Simulation summary

Within r²SCAN and r²SCAN+rVV10, Ba4OCl6 [P63mc] (remark: signs depend on the cell's orientation) is found to have an electrons' part of the Pockels coefficient (r13) of 0.05 pm/V, an electrons' part of the Pockels coefficient (r33) of -0.24 pm/V and an electrons' part of the Pockels coefficient (r51) of 0.05 pm/V.

orthorhombic Ge1 O3 Zn1 [Amm2, orthorhombic] was studied in DFT-r2SCAN (remark: signs depend on the cell's orientation), where its electrons' part of the Pockels coefficient (r33) equals 0.94 pm/V, its electrons' part of the Pockels coefficient (r42) equals -1.03 pm/V, its electrons' part of the Pockels coefficient (r23) equals -0.88 pm/V, its electrons' part of the Pockels coefficient (r51) equals -0.51 pm/V and its electrons' part of the Pockels coefficient (r13) equals -0.43 pm/V.

Within DFT-r2SCAN, tetragonal Be1 O4 Zn3 [I4̄2m, tetragonal] (remark: signs depend on the cell's orientation) is found to have an electrons' part of the Pockels coefficient (r63) of -1.34 pm/V and an electrons' part of the Pockels coefficient (r41) of -1.34 pm/V.

Within DFT-r2SCAN, La3Y5O12 [P1] (remark: signs depend on the cell's orientation) is found to have an electrons' part of the Pockels coefficient (r11) of 0.09 pm/V, an electrons' part of the Pockels coefficient (r43) of -0.13 pm/V, an electrons' part of the Pockels coefficient (r22) of 0.10 pm/V, an electrons' part of the Pockels coefficient (r32) of -0.12 pm/V, an electrons' part of the Pockels coefficient (r13) of 0.01 pm/V and an electrons' part of the Pockels coefficient (r53) of -0.06 pm/V.

orthorhombic Ba1 Hg1 S2 [Pmc2₁, orthorhombic] was studied in r²SCAN and r²SCAN+rVV10 (remark: signs depend on the cell's orientation), where its electrons' part of the Pockels coefficient (r51) equals 0.59 pm/V, its electrons' part of the Pockels coefficient (r13) equals 0.61 pm/V, its electrons' part of the Pockels coefficient (r23) equals 0.92 pm/V, its electrons' part of the Pockels coefficient (r33) equals 2.23 pm/V and its electrons' part of the Pockels coefficient (r42) equals 0.91 pm/V.

monoclinic Al3 N4 Y1 [Cm, monoclinic] was studied in DFT-r2SCAN (remark: signs depend on the cell's orientation), where its electrons' part of the Pockels coefficient (r23) equals -1.73 pm/V, its electrons' part of the Pockels coefficient (r42) equals -1.71 pm/V, its electrons' part of the Pockels coefficient (r53) equals -0.56 pm/V, its electrons' part of the Pockels coefficient (r33) equals 0.00 pm/V, its electrons' part of the Pockels coefficient (r31) equals -0.55 pm/V and its electrons' part of the Pockels coefficient (r11) equals -0.03 pm/V.

BeGeAsP [Cc] was studied in DFT-r2SCAN (remark: signs depend on the cell's orientation), where its electrons' part of the Pockels coefficient (r23) equals -1.44 pm/V, its electrons' part of the Pockels coefficient (r13) equals 1.45 pm/V, its electrons' part of the Pockels coefficient (r42) equals -1.45 pm/V, its electrons' part of the Pockels coefficient (r51) equals 1.45 pm/V, its electrons' part of the Pockels coefficient (r11) equals -0.66 pm/V and its electrons' part of the Pockels coefficient (r62) equals 0.06 pm/V.

Within DFT-r2SCAN, paralstonite BaCa(CO₃)₂ (remark: signs depend on the cell's orientation) is found to have an electrons' part of the Pockels coefficient (r11) of 0.29 pm/V and an electrons' part of the Pockels coefficient (r41) of 0.00 pm/V.